Calculated properties

Q: What does r2SCAN+rVV10 give for a neutral As atom on Si's site in clean Si(001)-(2×1) with a top layer of P (2.36 nm² slab cell) (remark: this method missed its lab check)?
A: The ΔE(9→2), negative when favorable is 0.02 eV, the E(layer 3, between dimer rows) − E(layer 9) is 0.06 eV, the segregation energy from the ninth to the third atomic layer (under a dimer row), negative if favourable is -0.21 eV, the segregation energy from the ninth to the fourth atomic layer (between the dimer rows), negative if favourable is 0.05 eV, the ΔE(9→4) under a dimer row, negative when favorable is -0.11 eV and the energy change on moving the atom from the ninth to the sixth layer is -0.02 eV.